formula & space group & case & functional & near-Fermi-level density of states (DOS, window half-width ≈ 0.4 eV) [states/eV per atom] \\
\hline
Ag2CuAl & No. 99 & aluminum-site gallium, 1-in-8 replacement & DFT-r2SCAN & 0.244 \\